Calculated properties

Formula, Space group, System, Functional, Remark, Result
amorphous indium zinc oxide with an atomic In:Zn ratio of 5:1, -, "O atom (bonded to 3 In and 1 Zn; 2.72 Å from the defect) at interstitial H (charge -1; as H on metal; nearest metals In at 1.9 Å, In at 2.0 Å, Zn at 2.7 Å, In at 3.2 Å and In at 3.4 Å)", r²SCAN, "not checked against measurements; a learned potential made the glass; usually not the lowest form at this charge; without the cell's charged background, about 0.2 eV higher per unit of positive charge; with the core hole its sign may differ", initial-state oxygen 1s core-electron binding energy minus its mean value in the film without defects -0.06 eV; change in the atom's initial-state O 1s binding energy on introducing the defect -0.39 eV
zircon-type ZrSiO₄, -, point defect Pt_Si, HSE, -, "Pt–O nearest-neighbour bond length for charge +2 1.77 Å; distance of the Pt atom from the lattice site, charge +2 0.31 Å; Pt–O nearest-neighbour bond length for charge +1 1.82 Å; distance of the Pt atom from the lattice site, charge +1 0.02 Å; Pt–O nearest-neighbour bond length for charge 0 1.85 Å; distance of the Pt atom from the lattice site, charge 0 0.06 Å"
Si₄O₅N₂ on (001) silicon, -, "Si atom (bonded to 1 H at 1.47 Å, 1 N at 1.71 Å and 2 Si at 2.33 to 2.35 Å; bonded to the added H; 1.2 Å into the Si from the interface) at interstitial H (charge -1; 0.1 Å into the amorphous Si4O5N2 from the interface) in a stack", r2SCAN ΔSCF on HSE06 geometries, atoms' shifts narrowly missed their lab check; one small model of the interface; the frozen core made Si's shifts 12% too large in test molecules, Si 2p BE shift vs. the same atom without the defect -1.34 eV
purple gold (AuAl₂), #225, "vanadium diffusing by the vacancy mechanism, Al sublattice, paired with V_Al, rich limits at the elemental references or the onset of spontaneous vacancy formation, other compounds not considered", optB86b-vdW on r2SCAN geometries, the same calculation in r2SCAN missed its lab check; diffusion in real samples may be far faster, "E_a for diffusion, equilibrium c_v, Au-rich 1.94 eV; E_a for diffusion, equilibrium c_v, Al-rich 2.60 eV"
Ru(cymene)(tmm) adsorbed on Ru(0001) precovered with 5.0 O per nm², -, "1.59 nm² cell, cymene: p-cymene, tmm: trimethylenemethane", r2SCAN+rVV10//rev-vdW-DF2, the same calculation in rev-vdW-DF2 missed its lab check on clean surfaces, "adsorption energy (negative values indicate binding) -1.89 eV; change in adsorbate binding energy from the clean surface (positive = weakened, negative = strengthened) 0.39 eV"
zinc-blende gallium(III) phosphide, -, "Hᵢ–Mg_Ga center, charge 0, Cs symmetry, local vibrational mode: the 3rd highest of 6", HSE06 at r2SCAN's lattice, the cell may be too small, "harmonic mode frequency ω (64-site supercell, Brillouin zone sampled at one point) 505 cm-1"
the aqueous cleavage of the Zr-O bond of Zr(OH)F2-OZr(OH)3 (a cluster model of ZrO2) by HCl, -, "3 further explicit waters, etchant at 1 mol/L, its parts already together, an alternative to the lowest path found, a path on which the metal first binds the new group", ωB97M-V/SMD//B3LYP-D4, "this method missed its lab check; the metal has fewer neighbors than in many solids, so may react far more easily than its film; the metal may hold too few waters; ωB97M-V's barriers on metals are below measured ones; forms with a further bridge, which can be much lower, were left out", "effective activation Gibbs energy at 25 °C (maximum rise above the lowest preceding minimum, reactants included) 69.6 kJ/mol"
molybdenum disilicide (MoSi₂), #139, "point defect Clᵢ, lowest-energy site, Cl referenced to HCl with H₂ as by-product", r2SCAN+rVV10 on rescaled r2SCAN geometries, not checked against measurements, solution energy E_sol excluding zero-point energy 9.09 eV; heat of solution with the ZPE correction calculated in r2SCAN 9.11 eV
wurtzite ZnO(0001) film sandwiched between Ti-terminated TiC(111) electrodes under short-circuit conditions, -, "monodomain film 8 cation layers thick, rock-salt-type TiC strained into registry with it", r2SCAN+rVV10, "not checked against measurements; the electrode is strained by up to 5.7%; an interface reacted; sensitive to the k-mesh; a band edge is near the Fermi level in r2SCAN+rVV10, so carriers may spill into the film", "E_⊥ in the film (normal to the film plane, negative if opposing P) 9.2 MV/cm"
clean TiN(100), -, "Cl atom (bonded to W) of intact adsorbed WCl5, surface concentration Γ = 0.86 nm⁻²", RPBE ΔSCF on r2SCAN+rVV10 geometries, "its lab check passed, but had no case like this; a charge-transfer final state, so the main line may lie higher", BE(Cl 2p3/2) relative to the Fermi edge with single-line experimental calibration 197.79 eV
tungstic oxide (WO₃), #14, point defect Cd_W, r2SCAN with HSE06 band edges, the host's gap is unsure; the carriers probably lie mostly on the host's atoms, (3+/2+) triple donor level above the valence band 0.84 eV; (3+/2+) triple donor level below the conduction band 2.27 eV; (0/4-) transition level above the valence band 1.60 eV; (0/4-) transition level below the conduction band 1.51 eV
wurtzite GaN, P63mc, "Ca on Ga's site next to S on N's site, charge +1, spin 1/2, about Cs symmetry, nucleus: N with 4 Ga at 1.92 to 1.96 Å, 2.86 Å from the atom with the most spin, mean of 2 alike", HSE, -, local p-channel spin population (PAW-sphere projection) 0.044 electrons